Calculated properties

Compound; System; Theory; Remark; Initial-state In 1s binding-energy shift (relative to its element's mean in the defect-free film) [eV]; Initial-state In 1s binding-energy shift (relative to the same atom without the defect) [eV]
amorphous InGaZnO4 generated with a cooling rate of 3 K/ps; "In atom (bonded to 7 O; 2.92 Å from the defect) at interstitial H (charge -1; as a hydroxyl; nearest metals Zn at 2.5 Å, Ga at 2.7 Å, Ga at 2.8 Å, Zn at 2.8 Å and In at 2.9 Å)"; r²SCAN; "not checked against measurements; a learned potential made the glass; metals trap two of the electrons, and in HSE06 such forms are almost never as stable as charge +1; without the cell's charged background, about 0.2 eV higher per unit of positive charge; with the core hole its sign may differ"; -0.27; 0.00